TiCu2Ni2 (space group I4/mmm), on the lattice of TiCu2Al2 | r2SCAN meta-GGA | lowest optical phonon frequency at Γ (imaginary shown as negative): 116.7 cm-1
ordered InAs0.75P0.25 (space group Cm) | r2SCAN meta-GGA | lowest optical phonon frequency at Γ (imaginary shown as negative): 43.54 cm-1